## rock-salt calcium monoselenide (Fm3̄m, no. 225)
BLYP results
E_f: -2.13 eV per atom
experiment: formation enthalpy -368.2 kJ/mol (B1, 298.15 K)

## orthorhombic potassium silver vanadium oxide (KAg₁₁V₄O₁₆) (Pbca, no. 61)
SCAN results
E_f: -1.36 eV per atom